crystal, case, theory, remark, "H binding energy (positive if bound) relative to interstitial H 4.8 Å into Al0.25Ga0.75N, Fermi level at the Al0.25Ga0.75N VBM [eV]"
"Ga dangling bond (backed by three N) after H addition, near the interface of SiO2 on the polar faces of Al0.25Ga0.75N", "in the Al0.25Ga0.75N layer, 0.6 Å from its metal-polar (0001) boundary with SiO2 (interface 1)", r²SCAN, one site in one model; a lower structure may be missing; a form with H as a separate proton is probably lower; not checked against measurements, -1.80